When the (W(Hf)–Zr(Hf)) defect complex in monoclinic HfO2 (space group P21/c) (q = 0, S = 1, approximate C1 symmetry) is calculated with PBEsol on HSE06 geometries, the total spin population on the Hf atoms is 0.10 electrons, the total spin population on the O atoms is 0.50 electrons, the total spin population on the W atoms is 1.38 electrons and the total spin population on the Zr atoms is 0.03 electrons.